Calculated properties

CrNb8VO7 (P4/mmm), double counting: following, bands: pbesol, kelvin: 600 / PBEsol+DMFT at 600 K, paramagnetic / paramagnetic DMFT band gap 0.0 eV / effective mass enhancement from dynamical mean-field theory 1.22 / DMFT electronic specific heat coefficient per formula unit 26.7 mJ/(mol K²) / long-time μ<sub>loc</sub> (DMFT) 0.35 μB / instantaneous on-site magnetic moment m<sub>inst</sub> (DMFT) 1.99 μB